Crystal, System, Functional, A(¹³C) principal value (smallest in magnitude) [MHz], Intermediate-magnitude principal value of the ¹³C hyperfine tensor [MHz], Largest-magnitude principal value of the ¹³C hyperfine tensor [MHz], Core spin-polarisation contribution to the ¹³C Fermi contact term [MHz]
4H-carborundum, "As(Si)–Cl(C) center, 4H polytype, charge +1, spin 1/2, on the hexagonal site of C and the hexagonal site of Si, about Cs symmetry, nucleus: C with 4 Si at 1.86 to 1.89 Å, 4.39 Å from the atom with the most spin, mean of 2 alike", hybrid DFT (HSE06), 22.9, 23.0, 26.1, -0.46